First-principles data

Task: estimate the HSE06-D3(BJ)//r2SCAN+rVV10 result for the etch step (*O)2SiF2 + HF(g) → (*O)SiF3 + *OH (HF breaking the Si-O back bond, with a neighbouring group of the surface as the proton's relay; once the site has reacted with 1 HF) on amorphous SiO2 terminated with free OH groups at 1.4 per nm² (at the Si that starts bonded to F at 1.58, F at 1.58, O at 1.59 and O at 1.61 Å, whose 1.61 Å bond breaks, 1.45 nm² cell) (remark: not checked against measurements; one patch of a glass that a learned potential made; one site of one small amorphous model; other bonds change too; the surface is metastable, as it has a lower form).
Answer: E(product) − E(separated reactants) -0.83 eV

Task: estimate the optB88-vdW//rev-vdW-DF2 result for the reaction CH2CCHNCH2* → CH2CCHNCH* + H* on Al/Cu-terminated θ-CuAl2(101) (remark: not checked against measurements).
Answer: reaction energy with each species adsorbed separately 0.57 eV

Q: What does rev-vdW-DF2 give for MoF5* + SiCl3* → MoF4* + SiCl3F* on Mo5Si3(110) (Si termination) (remark: this method puts whole depositions too far uphill)?
A: The reaction energy with each species adsorbed separately is 0.53 eV.

Q: What does rev-vdW-DF2 give for the reaction O2* → 2 O* on Ru(0001) precovered with 1.3 hfac per nm² (1.59 nm² cell, hfac: hexafluoroacetylacetonate) (remark: not checked against measurements; an adsorbed state may be short-lived; it may split as it lands)?
A: The reaction energy with each species adsorbed separately is -4.04 eV.

Q: What does r2SCAN+rVV10 give for the reaction Si-O + HBr → Si-Br + H-O of one molecule with one Si-O bond in amorphous Si4O5N2 (at one 1.62 Å bond picked for a low transition state, with the attacked Si bonded to 2 O and 2 N, and the leaving O to 2 Si at an angle of 132° to the bond) (remark: this method missed its lab check on reaction energies; a learned potential made the glass; the attacked bond doesn't fully break)?
A: The product-state energy with the free molecule plus empty glass as the zero of energy (negative = more stable) is 0.16 eV.

Task: estimate the r2SCAN+rVV10 result for the ligand transfer F* + AlCl(CH3)2 → CH3* + AlFCl(CH3), which hands CH3 to the added Zn atom (originally bonded to 5 F) on (110) ZnF2 with one additional ZnF2 unit (1.65 nm² cell) (remark: not checked against measurements; a surface atom is also pulled from its site).
Answer: reaction energy from the most strongly bound state found to the separated products 2.78 eV

Task: estimate the HSE06-D3(BJ)//r2SCAN+rVV10 result for the etch step (*N)2(*NH)SiF + HCl(g) → (*N)(*NH)SiClF + *NH (HCl breaking the Si-N back bond (to *N)) on amorphous Si3N4 with 4.3 NH2 and 4.3 NH per nm² (at the Si that starts bonded to F at 1.61, N at 1.70, N at 1.78 and N at 1.82 Å, whose 1.78 Å bond breaks, 1.16 nm² cell) (remark: not checked against measurements; its edge-sharing tetrahedra may be unusually reactive; one patch of a glass that a learned potential made; one site of one small amorphous model; the surface is metastable, as it has a lower form).
Answer: E(product) − E(separated reactants) -0.97 eV

Q: What does rev-vdW-DF2//r2SCAN+rVV10 give for the ligand transfer O* + Hhfac → O-H* + hfac*, which hands hfac to a top La atom (originally bonded to 6 O) on bare hexagonal La2O3(0001) (1.20 nm² cell) (remark: not checked against measurements)?
A: The E(product) − E(separated reactants) is -1.96 eV.

Q: What does r2SCAN+rVV10 give for the reaction Br* + H* → HBr(g) (recombinative desorption) at the two atoms of the upper terrace's last dimer (Si-Br and Ge-H) on 2×1-reconstructed Si(001) with rebonded SB steps and no spectator adsorbates (4.73 nm² cell) (remark: not checked against measurements; a structure isn't fully relaxed; other bonds change too; the steps were kept buckled, though a level form with spins is lower in some methods)?
A: The ΔE_rxn (separated products) is 2.46 eV and the energy of desorption of the gaseous product is 0.08 eV.

Q: What does r2SCAN on r2SCAN+rVV10 geometries give for the reaction Zn-O + H2O → Zn-OH + H-O of one molecule with one Zn-O bond in a-ZnSnO3 (at one 2.06 Å bond picked as typical, with the attacked Zn bonded to 5 O, and the leaving O to 2 Sn and 2 Zn at angles of 104°, 109° and 110° to the bond) (remark: the same calculation in r2SCAN+rVV10 missed its lab check on reaction energies; a learned potential made the glass; other bonds change too; the search is unsure in glasses with a metal; the energy may include a settling of the glass)?
A: The product-state energy with the free molecule plus empty glass as the zero of energy (negative = more stable) is 1.23 eV.

Task: estimate the r2SCAN+rVV10//rev-vdW-DF2 result for the reaction NH3* → NH2* + H* on Rh(111) precovered with 1.3 hfac per nm² (1.57 nm² cell, hfac: hexafluoroacetylacetonate) (remark: not checked against measurements; the slab's lower magnetic state isn't used).
Answer: reaction energy with each species adsorbed separately 0.39 eV

Q: What does rev-vdW-DF2 give for COOH* dissociation to CO2* + H* at the (100) surface of iridium (remark: not checked against measurements)?
A: The reaction energy with each species adsorbed separately is 0.23 eV.

Q: What does r2SCAN+rVV10//rev-vdW-DF2 give for the reaction H2* + Cl* → HCl* + H* on Al/Cu-terminated η2-CuAl(001) (axes b < c < a) (remark: not checked against measurements)?
A: The reaction energy with each species adsorbed separately is 1.35 eV.

Task: estimate the RPBE//rev-vdW-DF2 result for the elementary step Hf(NH2)F2* → Hf(NH2)F* + F* at the Hf/N-terminated (100) surface of HfN (remark: this method puts whole depositions too far uphill).
Answer: reaction energy with each species adsorbed separately 0.20 eV

Q: What does r2SCAN+rVV10//rev-vdW-DF2 give for the reaction HCO* → CH* + O* on Al-terminated Ni2Al3(10-11) (remark: not checked against measurements)?
A: The reaction energy with each species adsorbed separately is -2.21 eV.

Q: What does RPBE//r2SCAN+rVV10 give for the reaction GeCl3* → GeCl2* + Cl* (decomposition of an adsorbed fragment; the group's Cl moves to a surface Ge atom that is two bonds from its site, and its Ge atom bonds to a surface Ge atom that is two bonds from its site) at the two atoms of one dimer (Ge-GeCl3 and Ge-Cl) on Ge(001) 2×1 surface without co-adsorbates (2.56 nm² cell) (remark: not checked against measurements; a state with two lone dangling bonds may have a lower, spin-polarized form; other bonds change too)?
A: The reaction energy (negative = exothermic) is 0.14 eV.